Calculated properties

A sheet of FeTe was studied in MACE-MPA-0 (machine-learned potential), where its frequency of the lowest Γ-point optical mode (negative values denote imaginary frequencies) equals 65.32 cm⁻¹. Within MACE-MPA-0 (machine-learned potential), CaMgNb2P4 in P4/mmm is found to have a frequency of the lowest Γ-point optical mode (negative values denote imaginary frequencies) of -86.21 cm⁻¹.